Calculated properties

compound & symmetry & method & formation energy from the elements [eV per atom] \\
\hline
GeSc4STe6 & P-3m1 & rVV10 & -1.06 \\
Hf$_{4}$CoP & I422 & DFT-r2SCAN & -0.64 \\
Au2CdSiSe2Te2 & Fmm2 & DFT (LDA) & -0.10 \\
Hf$_{2}$InN & P6$_{3}$/mmc & DFT-r2SCAN & -1.13 \\